Computed values

When CdZr3C2 (P63/mmc, #194) is calculated with DFT (LDA), the DOS within ~0.4 eV of EF is 0.508 states/eV per atom.

When Cd2Zn2S3Se (R3m, #160) is calculated with DFT-PBEsol, the theoretical minimum direct energy gap is 1.072 eV.

When CsScS2 (P63/mmc, #194) is calculated with DFT (r2SCAN), the electron band mass is 0.58 m₀.

When Ru3Ni3Ge2Si2 (Cm) (-1% biaxial strain in the (010) plane) is calculated with hybrid DFT (HSE06), the volume is 13.4 Å³ per atom.

We ran MS-PBEl on Sr2IrPtGa4 (Amm2, #38) (ε_biax = +1.5% in the (001) plane, all other strains zero) and found that its DOS within ~0.2 eV of EF is 0.419 states/eV per atom.

We ran hybrid DFT (HSE06) on NbMnNiAl (F-43m, #216) (same cell size and shape as NbMnIrAl) and found that its theoretical band gap is 0.00 eV.

We ran hybrid DFT (HSE06) on Ru2NiPtSi2 (P4/mmm, #123) and found that its DOS within ~0.2 eV of EF is 0.432 states/eV per atom, its isotropic shear modulus μ (Hill approximation) is 98.83 GPa, its isotropic Young's modulus in the Voigt–Reuss–Hill (VRH) scheme is 260.7 GPa, its elastic constant C11 is 369.9 GPa, its elastic constant C12 is 174.9 GPa and its elastic constant C13 is 171.3 GPa.

We ran DFT (LDA) on InGaSe2 (P3m1, #156) and found that its volume is 26.2 Å³ per atom.